{"formula": "B2NAs", "sg": "C2/m", "case": "O(N) center, under +3% of biaxial strain in the (010) plane (on the ordered crystal's own axes), 25% O", "xc": "LDA", "remark": "doubtful: the k-mesh, or the interpolation on it, may be too coarse", "N(E) within ~0.4 eV of EF [states/eV per atom]": 0.113}